Computed values

formula  case  theory  remark  change in specific resistance relative to the clean grain boundary [fΩ m²]  ASR (area-specific resistance) [fΩ m²]  average electron reflection coefficient [%]  Landauer conductance per unit cross-sectional area [×10¹⁵ S/m²]
Sn at the Σ9 (221)[1-10] symmetric tilt grain boundary in fcc Rh  substituting for Rh, 2.31 solute atoms per nm²  LAK + Landauer transport  the same calculation in r2SCAN missed its lab check on pure metals' clean boundaries; may not be converged  0.114  0.510  53.7  1.053
bcc Mo Σ3(110) twist GB with Mg solute  substituting for Mo, 1.19 solute atoms per nm²  PBEsol + Landauer transport  the same calculation in r2SCAN missed its lab check on pure metals' clean boundaries; the solute hardly binds there; the solute's site lies off the boundary plane; may not be converged  0.11  0.851  50.5  0.5930